Computed values

* Si(110), with one H on each top Si atom, etch step (*Si)(*SiH)Si(OH)2 + HF(g) → (*SiH)SiF(OH)2 + *SiH (HF breaking the Si-Si back bond; once the site has reacted with 1 H2O), 1.25 nm² cell: HSE06-D3(BJ)//r2SCAN+rVV10 (remark: r2SCAN+rVV10 missed its lab check on barriers) forward barrier from the adsorbed state 1.63 eV, energy of the transition state with respect to the infinitely separated reactants 1.10 eV, backward activation energy Ea,b 2.90 eV
* hydroxylated α-cristobalite SiO2(101) with 4.9 single silanols per nm², reaction O-V(NMe2)3* + H2O + H2O → O-V(NMe2)2(OH)* + HNMe2 + H2O (co-reactant's ligand exchange; following O-H* + V(NMe2)4 → O-V(NMe2)3* + HNMe2; the grafted V is bonded to one O of the surface), in-plane supercell area 1.63 nm²: RPBE//r2SCAN+rVV10 (remark: r2SCAN+rVV10 missed its lab check on barriers; the reference surface isn't in its lowest form; the reference surface relaxed to a lower form) Ea (relative to the adsorbed state) 1.09 eV, ETS − E(separated reactants) 0.97 eV, reverse reaction barrier relative to the adsorbed product state 0.92 eV, overall energy barrier including desorption (largest rise from any state to a later one) 1.09 eV
* β-phase Si3N4 (0001) surface functionalized with NH2 at 6.0 groups/nm² and NH at 6.0 groups/nm², etch step (*N)2(*NH)Sn(NH2) + HCl(g) → (*N)2(*NH)SnCl + NH3(g) (HCl replacing NH2; Sn in place of the reacting Si atom), A_cell = 1.50 nm²: r2SCAN+rVV10 (remark: this method missed its lab check on barriers; a higher saddle may lie on the way; the saddle covers only a later part of the step) barrier height above the first point on the reaction path 0.25 eV, energy of the transition state with respect to the infinitely separated reactants -0.94 eV
* Ge(100)-(2×1), with one H on each dimer atom, etch step (*Ge)2(*GeH)Ge(CH3) + H2O(g) → (*Ge)2Ge(CH3)(OH) + *GeH2 (H2O breaking the Ge-Ge dimer bond), 1.28 nm² cell: rev-vdW-DF2//r2SCAN+rVV10 (remark: r2SCAN+rVV10 missed its lab check on barriers) forward barrier from the adsorbed state 1.25 eV, energy of the transition state with respect to the infinitely separated reactants 1.04 eV, backward activation energy Ea,b 0.90 eV, ΔE‡_overall (maximum of Ej − Ei with state j after state i) 1.25 eV
* otherwise uncovered GaP(110), reaction Cl* + H* → HCl(g) (recombinative desorption) at two bonded surface atoms (Ga-Cl and P-H), A_cell = 1.25 nm²: rev-vdW-DF2//r2SCAN+rVV10 (remark: r2SCAN+rVV10 missed its lab check on barriers) activation energy Ea 1.39 eV, reverse barrier height measured from the adsorbed product state 0.26 eV, overall energy barrier including desorption (largest rise from any state to a subsequent one) 1.44 eV